* PbSnS3 (space group C2/m), on the lattice of BaSnS3: DFT-PBEsol frequency of the lowest Γ-point optical mode (negative values denote imaginary frequencies) -52.04 cm⁻¹